First-principles data

Crystal	Symmetry	System	experiment	Theory	Remark	Surface energy [J/m^2]
VTi5N6	C2/m	(100)-oriented surface, slab thickness = 6.3 Å	-	DFT-r2SCAN	-	1.33
metallic rhodium	-	(001)-oriented surface, slab thickness = 23.0 Å	-	DFT-PBE	-	2.37
3R-silver aluminum oxide	-	(11-20)-oriented surface, slab thickness = 8.7 Å	-	DFT-r2SCAN	doubtful: it includes the strain energy of another functional's geometry	1.37
InBr	Cmcm	(010) surface, 18.1 Å film	-	DFT-PBE	-	0.04
RuTiO4	Cmmm	(010)-oriented surface, slab thickness = 9.9 Å	-	DFT-PBEsol	doubtful	0.75
dizinc stannate	Pbam	(010)-oriented surface, slab thickness = 4.9 Å	-	rigid-ion Morse (force field)	-	0.91
β-Si3N4	P63/m	(0001) surface, 7.3 Å film	Si3N4 (phase not stated): mean surface energy = 1.8 J/m² (powder, clean, not oxidised)	DFT (LDA)	doubtful: it includes the strain energy of another functional's geometry	3.06
B2 AlPd	-	(110)-oriented surface, slab thickness = 4.4 Å	-	LDA (VWN)	doubtful: it includes the strain energy of another functional's geometry	1.57
ordered Sn0.5Si1.5Ge3Pb	P31m	(10-10)-oriented surface, slab thickness = 12.4 Å	-	DFT-r2SCAN	-	0.64
VAlC2	P63mc	(11-20)-oriented surface, slab thickness = 6.6 Å	-	PET-OMat-S (machine-learned potential)	-	1.91
barium monosilicide	Cmcm	(001)-oriented surface, slab thickness = 6.1 Å	-	DFT-PBEsol	-	0.68
NiFeB2	P21/m	(010)-oriented surface, slab thickness = 6.0 Å	-	PET-OMat-S (machine-learned potential)	-	2.81